{"compound": "the reaction Rh(Me-amd)(CO)2* → Rh(CH3NC(CH3)NCH2)(CO)2* + H* on Rh(111) precovered with 10.2 H per nm²", "system": "1.57 nm² cell, Me-amd: N,N'-dimethylacetamidinate", "method": "rev-vdW-DF2", "remark": "this method missed its lab check on clean surfaces' barriers", "energy of the transition state relative to the gas-phase reactant [eV]": -2.50, "energy of the transition state less that on the clean surface, both relative to the gas [eV]": 0.36}
{"compound": "alpha-Al2O3", "space_group": "R-3c", "system": "In on Al's site, net spin 0 μB at charge 0 and 1 μB at charge -1", "method": "DD-r²SCAN", "remark": "one charge is never the lowest (negative U); such values missed their lab check", "relaxation energy (charge 0, from the geometry of charge -1) [eV]": 1.74, "Huang Rhys factor (charge 0, from the geometry of charge -1)": 37, "effective phonon energy (charge 0, along the 0/-1 configuration coordinate) [meV]": 41, "effective phonon energy (charge -1, along the 0/-1 configuration coordinate) [meV]": 40, "emission width at 0 K (hole capture at charge -1) [eV]": 0.72}
{"compound": "adsorbate-free rutile-type TiO2(110)", "system": "reaction Ti(dmae)2* + Hdmae(g) → Ti(dmae)3* + H* (on O) (dmae = 2-dimethylaminoethoxide) at a top Ti atom (originally bonded to 5 O), 1.15 nm² cell", "method": "rev-vdW-DF2//r²SCAN+rVV10", "remark": "not checked against measurements; a state may be metastable; crowded by its periodic images; sensitive to the slab's thickness", "reaction energy of the ligand's uptake [eV]": -1.20}
{"compound": "amorphous In-Ga-Zn oxide (In:Ga:Zn = 5:1:6)", "system": "Zn atom (bonded to 4 O; 3.77 Å from the defect) at an O vacancy holding one H (charge +1; as H on metal; the missing O was bonded to 2 In and 1 Ga; nearest metals Ga at 1.8 Å, In at 2.5 Å, In at 2.5 Å, Zn at 3.2 Å and In at 3.6 Å)", "method": "HSE06 on r²SCAN geometries", "remark": "such values missed their lab check; a learned potential made the glass", "quadrupole coupling C_Q of ⁶⁷Zn [MHz]": -22.1}
{"compound": "Al3Zr", "space_group": "I4/mmm", "system": "free-standing 0.62 nm diameter [100] nanowire, D023 structure, 7 atoms per repeat, as Al5Zr2", "method": "RPBE on rescaled r²SCAN geometries", "remark": "not checked against measurements", "excess energy over the bulk crystal (0 K, surplus atoms referred to Zr metal) [eV/atom]": 1.263, "excess energy per nominal surface area (0 K, surplus atoms referred to Zr metal) [J/m²]": 1.78}
{"compound": "the first transition state in the aqueous cleavage of the Mo-N bond of MoO2(OH)-NHMoO2OH (a cluster model of the oxidised surface of a nitride of Mo) by F⁻", "system": "3 further explicit waters, etchant at 1 mol/L, a path on which the metal first binds the new group; at this point: Mo-F forms and H transfer", "method": "ωB97M-V/SMD//B3LYP-D4", "Mo-N Wiberg bond order (bond to the leaving group)": 0.58, "intrinsic atomic orbital charge on the central Mo [e]": 1.83, "intrinsic atomic orbital charge on the leaving N [e]": -0.98, "Mo-F Wiberg bond order (forming bond)": 0.10}
{"compound": "ordered Hf0.5Zr0.5O2", "space_group": "Cmmm", "system": "Be substitutional on Hf", "method": "r2SCAN", "remark": "this charge state isn't settled", "Bader charge of the Be atom (defect charge +2) [e]": 1.76, "Bader charge of the Be atom (defect charge +1) [e]": 1.77, "Bader charge of the Be atom (defect charge -2) [e]": 1.77}
{"compound": "monoclinic ZrO2", "space_group": "P21/c", "system": "C on O's site next to Nb on Zr's site, charge 0, spin 1/2, on the O site with 4 Zr at a mean 2.21 Å, about C1 symmetry, nucleus: Zr with 6 O at 2.04 to 2.29 Å and 1 C at 2.38 Å, 2.38 Å from the atom with the most spin", "method": "HSE06", "remark": "this charge is never the stable one", "net spin on the atom (in its Voronoi cell) [electrons]": 0.072, "net s spin on the atom (in its PAW sphere) [electrons]": 0.011, "net p spin on the atom (in its PAW sphere) [electrons]": 0.007, "net d spin on the atom (in its PAW sphere) [electrons]": 0.040, "net f spin on the atom (in its PAW sphere) [electrons]": 0.001}
{"compound": "cobalt interstitial in amorphous AlN", "system": "charge +1, mean over cells' lowest sites", "method": "r2SCAN", "remark": "this method missed its lab check; a learned potential made the glass", "distance from Co to its nearest atom [Å]": 1.86}
{"compound": "hydrolytic cleavage of the silicon–oxygen bond of the SiO2 model compound Si(OSiH3)(OH)F-OSiH3 facilitated by aqueous H3PO4", "system": "3 further explicit waters, etchant at 1 mol/L, associative path", "method": "ωB97M-V/SMD//B3LYP-D4", "remark": "this method missed its lab check", "Gibbs energy of the third intermediate relative to the separated reactants (adduct, 25 °C) [kJ/mol]": 54.8}
{"compound": "amorphous In-Ga-Zn oxide (In:Ga:Zn = 3:2:1)", "system": "Ga atom (bonded to 4 O at 1.85 to 1.88 Å), defect-free, quenched sample 6", "method": "r2SCAN", "remark": "such values missed their lab check; a learned potential made the glass", "quadrupole coupling C_Q of ⁷¹Ga [MHz]": 11.0, "field-gradient asymmetry η": 0.85}
{"compound": "CdTe (F-43m) at a substitutional Cu doping level of 9.0×10²⁰ cm⁻³ (Cd-site dopant fraction x = 6.25%)", "system": "periodic array of neutral dopants, at the undoped r2SCAN+rVV10 lattice, no spin-orbit coupling", "method": "LAK on r²SCAN geometries", "remark": "not checked against measurements", "Fermi level below the valence band edge [eV]": 0.149, "Fermi level below the conduction band edge [eV]": 1.398}
{"compound": "wurtzite aluminum nitride", "space_group": "P6_3mc", "system": "Zr substitutional on Al adjacent to a Be substitutional on Al, charge 0, atom: Be with 4 N at 1.78 to 1.92 Å, part of the defect", "method": "r²SCAN ΔSCF", "remark": "such values missed their lab check, which had only other elements; functionals differ on Be's initial-state shifts", "initial-state part of the Be 1s shift (relative to Be on Al's site at charge -1) [eV]": 0.63, "final-state (screening) part of the Be 1s shift (relative to Be on Al's site at charge -1) [eV]": 0.00}
{"compound": "the reactant complex of the gas-phase ligand exchange Pt(CH2CHCH2)2 + AlH3 → PtH(CH2CHCH2) + AlH2(CH2CHCH2)", "system": "singlet", "method": "ωB97X-D3(BJ)", "Al-C distance (bond that the reaction forms) [Å]": 2.95, "Al-C Mayer bond order (bond that the reaction forms)": 0.09}
{"compound": "gallium zinc oxide (amorphous, 5 Ga per 1 Zn)", "system": "O atom (of a hydroxyl; neighbours Ga at 1.86 Å (which has 5 O), Ga at 1.94 Å (5 O); H at 0.997 Å; 1.0 Å from the defect) at interstitial H (charge +1; as a hydroxyl; nearest metals Ga at 2.3 Å, Ga at 2.3 Å, Ga at 2.5 Å, Ga at 3.3 Å and Ga at 3.3 Å), 1 eV broadening, energy scale calibrated to ZnO's measured peak", "method": "r²SCAN with a full core hole", "remark": "such values missed their lab check; a learned potential made the glass", "onset of the O K-edge absorption (where the cross-section reaches 0.25 Mb) [eV]": 534.11, "centroid of the O K-edge absorption (over 528 to 548 eV) [eV]": 540.07, "peak energy of the O K-edge absorption (1st of 3 peaks) [eV]": 536.3, "peak energy of the O K-edge absorption (2nd of 3 peaks) [eV]": 540.7, "peak energy of the O K-edge absorption (3rd of 3 peaks) [eV]": 546.3}
{"compound": "CH2CN on Al/Cu-terminated η2-CuAl(001) (axis setting b < c < a)", "method": "rev-vdW-DF2", "remark": "this method missed its lab check", "formation energy (against CH4(g), NH3(g) and H2(g)) [eV]": 2.09}